amorphous SiO2 with 1.4 free OH per nm², etch step (*O)SiF3 + HF(g) + H2O(g) → *OH + H2O(g) + SiF4(g) (HF breaking the last Si-O back bond, with H2O as the proton's relay; once the site has reacted with 2 HF), at the Si that starts bonded to F at 1.56, F at 1.57, F at 1.58 and O at 1.59 Å, whose 1.59 Å bond breaks, 1.45 nm² cell / HSE06-D3(BJ)//r2SCAN+rVV10 with a ωB97M-V cluster correction (remark: not checked against measurements; one patch of a glass that a learned potential made; one site of one small amorphous model; the surface is metastable, as it has a lower form) / co-adsorption energy of both molecules before reaction (negative if bound) -2.01 eV